Computed values

## Li2CdSiSe3Te (Cm)
PET-OMat-S (machine-learned potential) results
formation energy: -0.75 eV/atom

## Mg2Cd4SeS3Te2 (P1)
PET-OMAD-S (machine-learned potential) results
formation energy: -0.72 eV/atom

## cesium rubidium gold bromide Cs2Rb2AuBr3 (Cmmm)
WC results
formation energy: -1.60 eV/atom

## V3PtGeSi3 (P4mm)
AM05 results
remark: doubtful: it includes the strain energy of another functional's geometry
formation energy: -0.29 eV/atom

## rubidium lanthanum tin bromide RbLaSnBr6 (P312)
PBEsol results
formation energy: -1.68 eV/atom

## NiCo2Ga3 (P4/mmm)
PBEsol results
formation energy: -0.35 eV/atom

## Hf3S4Te2 (C2/m)
r2SCAN+D3(BJ) results
formation energy: -1.56 eV/atom

## Al3InS6 (Cm)
WC results
remark: doubtful: it includes the strain energy of another functional's geometry
formation energy: -0.92 eV/atom

## Nb2Ru2CN (Pm)
r2SCAN results
formation energy: -0.25 eV/atom

## Mo2O2BrCl7 (P1)
r2SCAN+D3(BJ) results
formation energy: -1.28 eV/atom

## Sc-Ni-Pb compound ScNi4Pb (Cmmm)
HSE06 results
formation energy: -0.10 eV/atom

## Sr3PbSe4 (Pmmm)
PBEsol results
formation energy: -1.69 eV/atom

## scandium aluminum nitride ScAlN2 (P2/m)
PET-MAD-S 1.6 (machine-learned potential) results
formation energy: -1.77 eV/atom

## CdZnSi2SbP3 (P1)
PBEsol results
formation energy: -0.14 eV/atom

## LuTiSbO6 (P312)
SevenNet-0 (machine-learned potential) results
formation energy: -2.66 eV/atom

## gold cadmium tin telluride Au2CdSnTe4 (I-42m)
PET-OMAD-S (machine-learned potential) results
formation energy: -0.09 eV/atom

## Nb4Si3GeSe4 (I-42m)
r2SCAN+rVV10 results
remark: doubtful: it includes the strain energy of another functional's geometry
formation energy: -0.69 eV/atom

## Na2AcYTeS3 (Pm)
PBEsol results
formation energy: -1.71 eV/atom

## Sr2YScNi4Zn2 (C222)
r2SCAN+rVV10 results
formation energy: -0.15 eV/atom

## KPdS6Br (P312)
r2SCAN results
remark: doubtful: it relaxed to a cell whose proportions differ from the given one's by over 8%
formation energy: 0.26 eV/atom

## Y-Co-Al compound YCoAl2 (Cmcm)
MACE-MPA-0 (machine-learned potential) results
formation energy: -0.55 eV/atom

## zirconium titanium sulfide ZrTi3S8 (R-3m)
r2SCAN+D3(BJ) results
formation energy: -1.63 eV/atom

## Zn2SiGePAs3 (P1)
r2SCAN+D3(BJ)-ATM results
formation energy: -0.27 eV/atom

## magnesium aluminum boride MgAl2B6 (R-3m)
HSE06 results
remark: doubtful: it includes the strain energy of another functional's geometry
formation energy: -0.12 eV/atom

## Y4AsSbBi2 (P2/m)
r2SCAN results
formation energy: -1.36 eV/atom

## Sc6Zn2HgAl3 (Cmmm)
HSE06 results
formation energy: -0.47 eV/atom

## indium copper tin sulfide InCuSnS3 (P21/m)
PBEsol results
formation energy: -0.42 eV/atom

## titanium niobium carbide Ti2Nb2C3 (I4/mmm)
r2SCAN results
formation energy: -0.79 eV/atom

## Ba4SnSiS8 (Pm)
r2SCAN results
formation energy: -1.80 eV/atom

## copper nickel zirconium oxide Cu2NiZrO4 (P2/m)
HSE06 results
formation energy: -1.85 eV/atom

## Ca2C4N4SeS3 (P1)
PBEsol results
formation energy: -0.37 eV/atom

## strontium yttrium selenide SrY2Se4 (Fd-3m)
PET-OMAD-S (machine-learned potential) results
formation energy: -1.88 eV/atom